We ran PBE0-D3(BJ)//ωB97X-D3(BJ) on bond scission in a free P(NCO)3 molecule to form P(NCO)2 and NCO (remark: not checked against measurements) and found that its bond cleavage energy at 0 K is 3.57 eV.
We ran PBE0-D3(BJ)//ωB97X-D3(BJ) on the gas-phase dissociation Mo(iPrCp)2H2 → Mo(iPrCp)H2 + iPrCp (remark: not checked against measurements) and found that its bond cleavage energy at 0 K is 4.90 eV.
When bond scission in a free FeBr2(CO) molecule to form FeBr2 and CO is calculated with B2GP-PLYP-D3(BJ)//ωB97X-D3(BJ) (remark: not checked against measurements), the bond cleavage energy at 0 K is 0.53 eV.
When the gas-phase dissociation TaCl4(OMe) → TaCl4 + OCH3 is calculated with r2SCAN-D4//ωB97X-D3(BJ) (remark: not checked against measurements), the bond cleavage energy at 0 K is 4.02 eV.
When the gas-phase dissociation Se(vinyl)Cl → SeCl + C2H3 is calculated with PBE0-D3(BJ)//ωB97X-D3(BJ) (remark: not checked against measurements), the bond cleavage energy at 0 K is 3.02 eV.
We ran B2GP-PLYP-D3(BJ)//ωB97X-D3(BJ) on the gas-phase dissociation InMe2(NHMe) → InMe2 + NHMe (remark: not checked against measurements) and found that its bond cleavage energy at 0 K is 2.94 eV.
When the gas-phase dissociation CoOBr → CoO + Br is calculated with B2GP-PLYP-D3(BJ)//ωB97X-D3(BJ) (remark: not checked against measurements; spin-contaminated), the bond cleavage energy at 0 K is 4.16 eV.
When the dissociation of CHF3 into CHF2 and F in the gas phase is calculated with CCSD(T)//ωB97X-D3(BJ) (remark: not checked against measurements), the bond cleavage energy at 0 K is 5.43 eV.
When the dissociation of MgF(OH) into Mg(OH) and F in the gas phase is calculated with B2GP-PLYP-D3(BJ)//ωB97X-D3(BJ) (remark: not checked against measurements), the bond cleavage energy at 0 K is 5.98 eV.
When bond scission in a free BCl2(NSi2H6) molecule to form BCl2 and NSi2H6 is calculated with r2SCAN-D4//ωB97X-D3(BJ) (remark: not checked against measurements), the bond cleavage energy at 0 K is 5.41 eV.
When the dissociation of IrFCl2 into IrFCl and Cl in the gas phase is calculated with B2GP-PLYP-D3(BJ)//ωB97X-D3(BJ) (remark: not checked against measurements), the bond cleavage energy at 0 K is 2.50 eV.
We ran ωB97M-V//ωB97X-D3(BJ) on bond scission in a free SiCl(NH2)2 molecule to form SiCl(NH2) and NH2 (remark: not checked against measurements) and found that its bond cleavage energy at 0 K is 2.37 eV.
When the dissociation of RuOF into RuO and F in the gas phase is calculated with CCSD(T)//ωB97X-D3(BJ) (remark: not checked against measurements; some of this molecule's thresholds have a large triples correction; a ground state's spin is unsure), the bond cleavage energy at 0 K is 4.84 eV.
When bond scission in a free GeO(OH)2 molecule to form GeO(OH) and OH is calculated with ωB97M-V//ωB97X-D3(BJ) (remark: not checked against measurements), the bond cleavage energy at 0 K is 3.81 eV.
We ran r2SCAN-D4//ωB97X-D3(BJ) on bond scission in a free Mo(C4H6)(CO) molecule to form Mo(C4H6) and CO (ligand: butadiene) (remark: not checked against measurements; a ground state's spin is unsure) and found that its bond cleavage energy at 0 K is 2.38 eV.
When the dissociation of MnCl(CO)2 into Mn(CO)2 and Cl in the gas phase is calculated with PBE0-D3(BJ)//ωB97X-D3(BJ) (remark: not checked against measurements), the bond cleavage energy at 0 K is 4.12 eV.